DFT results

Fr2SiCl6 (Fm-3m) by r²SCAN+rVV10 -> effective mass of electrons 0.67 m₀
KLiLa2Br8 (P2/m) by r²SCAN+rVV10 -> effective mass of electrons 42.00 m₀
K3Sc2NpS6 (C2/m) by r²SCAN -> effective mass of electrons 0.83 m₀
C2H6PONSCl2 (P-1) by r²SCAN+rVV10 -> effective mass of electrons 1.90 m₀
Li5BiS4 (Immm) by r²SCAN -> effective mass of electrons 0.51 m₀
Ba6As3Br2Cl (P-3m1) by r²SCAN+rVV10 -> effective mass of electrons 0.46 m₀
AuCrO2 (R-3m) by r²SCAN+U -> effective mass of electrons 0.85 m₀
Na2PuSbSe4 (P2/m) by r²SCAN+rVV10 -> effective mass of electrons 8.80 m₀
K3NaHf2Se6 (C2/m) by r²SCAN+rVV10 -> effective mass of electrons 0.98 m₀
NbSe2Br2 (P-1) by r²SCAN+rVV10 -> effective mass of electrons 1.30 m₀
SiC3H9Cl (P2_1/m) by r²SCAN+rVV10 -> effective mass of electrons 0.55 m₀
Li2In2GeS6 (Cc) by r²SCAN -> effective mass of electrons 0.47 m₀
CuPCl (R-3m) by r²SCAN+rVV10 -> effective mass of electrons 0.36 m₀
NaEuPO4 (Cmcm) by r²SCAN -> effective mass of electrons 0.47 m₀
C16H18O3 (P2_1) by r²SCAN+rVV10 -> effective mass of electrons 2.20 m₀
GeB2O5 (P1) by r²SCAN+rVV10 -> effective mass of electrons 0.60 m₀